## TaAu₅ in C2/m, monoclinic, at 9 GPa
r²SCAN results
lowest optical phonon at the zone centre (negative if imaginary): 46.13 cm⁻¹

## ZrTiSnS₆ in P3m1, trigonal, -1% uniaxial strain along [11-20]
r²SCAN+D3(BJ) results
lowest optical phonon at the zone centre (negative if imaginary): 23.94 cm⁻¹

## Y₂BiO₂ in I4/mmm, tetragonal
PBEsol results
lowest optical phonon at the zone centre (negative if imaginary): 61.98 cm⁻¹

## RbC in P-62m, on the lattice of CsC
r²SCAN results
lowest optical phonon at the zone centre (negative if imaginary): 28.98 cm⁻¹
mean electronic relative permittivity: 2.506
long-wavelength refractive index (mean over directions): 1.583
birefringence (extraordinary less ordinary index): 0.082

## Sc₂TiSiC in P4/mmm, tetragonal, on the lattice of Sc2TiGaC
HSE06 results
lowest optical phonon at the zone centre (negative if imaginary): 99.41 cm⁻¹

## Sn₂TiTe₆ in P3̄m1, trigonal
rVV10 results
lowest optical phonon at the zone centre (negative if imaginary): 13.44 cm⁻¹

## CuInO₂ in R3̄m, rhombohedral, on the lattice of CuTlO2
HSE06 results
lowest optical phonon at the zone centre (negative if imaginary): 120.9 cm⁻¹

## PdCuPO in P4/nmm, tetragonal
PBEsol results
lowest optical phonon at the zone centre (negative if imaginary): 41.48 cm⁻¹

## In5N4P in R3m, -0.75% uniaxial strain along [0001]
PET-OMat-S (machine-learned potential) results
lowest optical phonon at the zone centre (negative if imaginary): 38.43 cm⁻¹

## VGe₂ in I4/mmm, tetragonal, +5.4% shear strain between [001] and [110]
r²SCAN results
lowest optical phonon at the zone centre (negative if imaginary): 165.2 cm⁻¹

## Ni5AuSn6 in R-3, at 8 GPa
r²SCAN results
lowest optical phonon at the zone centre (negative if imaginary): 72.11 cm⁻¹

## Mg₂Zn₃S₃Te₂ in R3m, rhombohedral, -1% uniaxial strain along [1-100]
PET-OMat-S (machine-learned potential) results
lowest optical phonon at the zone centre (negative if imaginary): 23.33 cm⁻¹

## Pb₂SbBr in R3̄m, rhombohedral
PBEsol results
lowest optical phonon at the zone centre (negative if imaginary): 57.09 cm⁻¹

## HgHfF₆ in R3̄, rhombohedral
r²SCAN results
remark: doubtful: it relaxed to a cell whose proportions differ from the given one's by over 8%
lowest optical phonon at the zone centre (negative if imaginary): 76.07 cm⁻¹

## NaHS in P2₁/m, monoclinic, on the lattice of NaHSe
PBEsol results
lowest optical phonon at the zone centre (negative if imaginary): 72.59 cm⁻¹

## TiV2MoO6 in R3
r²SCAN results
remark: doubtful
lowest optical phonon at the zone centre (negative if imaginary): 113.0 cm⁻¹

## Bi₂O₂Se in I4/mmm, tetragonal
PET-OMAD-S (machine-learned potential) results
lowest optical phonon at the zone centre (negative if imaginary): 38.77 cm⁻¹

## Ba₂Zn₂SiGa in P6̄m2, hexagonal
PBEsol results
lowest optical phonon at the zone centre (negative if imaginary): 57.66 cm⁻¹
resistivity from phonons at 300 K (in the basal plane): 42.28 μΩ cm
resistivity from phonons at 300 K (along c): 607.5 μΩ cm
electron-phonon coupling constant λ: 0.469
electrons' mean free path at 300 K: 3.949 nm

## InGa₄N₅ in I4̄m2, tetragonal
SevenNet-l3i5 (machine-learned potential) results
lowest optical phonon at the zone centre (negative if imaginary): 96.56 cm⁻¹

## Ca₂Au₂AsP in P3m1, trigonal, +3.6% shear strain between [0001] and [11-20]
r²SCAN results
remark: doubtful
lowest optical phonon at the zone centre (negative if imaginary): 42.62 cm⁻¹

## ZrWCoSi2 in I-4m2, -1.5% biaxial strain in the (110) plane
r²SCAN results
lowest optical phonon at the zone centre (negative if imaginary): 122.7 cm⁻¹

## Zr2PdAl3 in R-3m, +1.5% uniaxial strain along [1-100]
EAM (force field) results
remark: doubtful: it relaxed to a cell whose proportions differ from the given one's by over 8%
lowest optical phonon at the zone centre (negative if imaginary): 81.11 cm⁻¹

## K₂Mg₂Si₂O₇ in P3̄1m, trigonal, at 3 GPa
PBEsol results
lowest optical phonon at the zone centre (negative if imaginary): 137.3 cm⁻¹

## Sr₂MgN₆C₆O₆ in R3̄, rhombohedral
r²SCAN results
lowest optical phonon at the zone centre (negative if imaginary): 107.1 cm⁻¹

## LaHfCu₂ in P4/mmm, tetragonal, on the lattice of LaHfRh2
HSE06 results
lowest optical phonon at the zone centre (negative if imaginary): 67.73 cm⁻¹

## β-Ga2O3 in C2/m, -1% uniaxial strain along [010]
r²SCAN results
lowest optical phonon at the zone centre (negative if imaginary): 111.8 cm⁻¹
mean lattice thermal conductivity at 300 K: 19.39 W/(m K)
mean lattice thermal conductivity at 300 K with a single isotope of each element: 19.60 W/(m K)
measured: unstrained Ga2O3 (β, C2/m): thermal conductivity 21 W/(m K)

## GaAl₂B₂Sb₅ in Imm2, orthorhombic
r²SCAN results
lowest optical phonon at the zone centre (negative if imaginary): 49.93 cm⁻¹
mean lattice thermal conductivity at 300 K: 22.27 W/(m K)
mean lattice thermal conductivity at 300 K with a single isotope of each element: 23.27 W/(m K)

## Lu2CCl2 in R-3m, at 3 GPa
rVV10 results
lowest optical phonon at the zone centre (negative if imaginary): 92.59 cm⁻¹

## Mg₃CdHg₂S₆ in C2/m, monoclinic
HSE06 results
lowest optical phonon at the zone centre (negative if imaginary): 44.92 cm⁻¹

## MoCu₃ in Pmmm, orthorhombic
HSE06 results
lowest optical phonon at the zone centre (negative if imaginary): 79.71 cm⁻¹

## Ti3ZnC2 in P63/mmc
PBEsol results
lowest optical phonon at the zone centre (negative if imaginary): 49.40 cm⁻¹
resistivity from phonons at 300 K (in the basal plane): 18.29 μΩ cm
resistivity from phonons at 300 K (along c): 79.63 μΩ cm
electron-phonon coupling constant λ: 0.271
electrons' mean free path at 300 K: 7.795 nm

## TaRhNiCu in I4̄m2, tetragonal
HSE12s results
lowest optical phonon at the zone centre (negative if imaginary): 143.9 cm⁻¹